{"formula": "TaCoSi", "sg": "Pnma", "case": "(012) surface, no spin", "xc": "DFT (r2SCAN)", "surface formation energy [J/m2]": 3.03}
{"formula": "(001)-oriented BaCaGe surface", "sg": "Pnma, no. 62", "xc": "DFT (r2SCAN)", "surface formation energy [J/m2]": 0.61}
{"formula": "(001)-oriented K2FeF5 surface", "sg": "C2/m, no. 12", "xc": "r²SCAN+U", "surface formation energy [J/m2]": 0.28}
{"formula": "Mg15OsSi16O48", "sg": "Cm", "case": "(111) surface", "xc": "DFT (r2SCAN)", "remark": "may be polar", "surface formation energy [J/m2]": 0.99}
{"formula": "(10-11)-oriented BaZn2As2 surface", "sg": "P-3m1, no. 164", "xc": "DFT (r2SCAN)", "surface formation energy [J/m2]": 0.34}
{"formula": "Cd3Ga2Te6", "sg": "C2", "case": "(001) surface", "xc": "r²SCAN+rVV10", "surface formation energy [J/m2]": 0.43}
{"formula": "(11-1)-oriented Ge2SiSe6 surface", "sg": "C2/c, no. 15", "xc": "r²SCAN+rVV10", "surface formation energy [J/m2]": 0.38}
{"formula": "hcp Y", "sg": "P63/mmc", "case": "(10-11) surface", "xc": "DFT (r2SCAN)", "surface formation energy [J/m2]": 1.05}